{"formula": "cubic Nb3TaC4", "sg": "Pm-3m", "xc": "PET-OMat-S (machine-learned potential)", "Voigt–Reuss–Hill shear modulus [GPa]": 159.0, "VRH-averaged elastic modulus E [GPa]": 403.6, "highest Gamma-point phonon wavenumber of the calculated cell [cm⁻¹]": 552.9, "E_mix (ref. TaC and NbC, both Fm-3m) [meV per atom]": -1.692}
{"formula": "monoclinic Zn6S2Se3Te", "sg": "Pm", "xc": "MACE-MPA-0 (machine-learned potential)", "Voigt–Reuss–Hill shear modulus [GPa]": 25.00, "VRH-averaged elastic modulus E [GPa]": 65.15, "Poisson's ratio (Hill)": 0.303, "aggregate compressional wave velocity VP [km/s]": 4.269, "isotropic aggregate VS [km/s]": 2.269, "Debye temperature ΘD from the average sound velocity [K]": 263.9}
{"formula": "zinc-blende cadmium selenide", "sg": "F-43m", "xc": "MACE-MPA-0 (machine-learned potential)", "Voigt–Reuss–Hill shear modulus [GPa]": 12.49, "VRH-averaged elastic modulus E [GPa]": 33.83, "c11 [GPa]": 47.67, "c12 [GPa]": 34.30, "c44 [GPa]": 18.95, "Poisson's ratio (Hill)": 0.354, "lab value": "CdSe (F-43m): Young's modulus = 53 GPa (film, on GaSb (211)B substrate, nanoindentation); CdSe (P63mc): shear modulus = 15.3 GPa, Poisson's ratio = 0.37"}
{"formula": "orthorhombic AgIrRu2", "sg": "Pmmm", "xc": "PET-OMAD-S (machine-learned potential)", "Voigt–Reuss–Hill shear modulus [GPa]": 118.7, "VRH-averaged elastic modulus E [GPa]": 303.7, "Poisson's ratio (Hill)": 0.279, "aggregate compressional wave velocity VP [km/s]": 5.155, "isotropic aggregate VS [km/s]": 2.853, "Debye temperature ΘD from the average sound velocity [K]": 389.9}